Simulation summary

When a surface Hf atom (bonded to 7 O, and to Cl of the adsorbate; 1.5 Å below the adsorbate-free surface's top heavy atom) beside the adsorbed product of the step HfCl3* → HfCl2* + Cl* (earlier: HfCl4 dissociates at its bond to Cl) on HfO2(-111) (monoclinic, clean surface) (0.76 nm⁻² coverage) is calculated with PBEsol ΔSCF on r2SCAN+rVV10 geometries (remark: its lab check passed, but had no case like this; the product may have lower forms; less sure for a transition metal in a compound), the core-level Hf 4f7/2 binding-energy shift (relative to the substrate's own line) is 0.03 eV.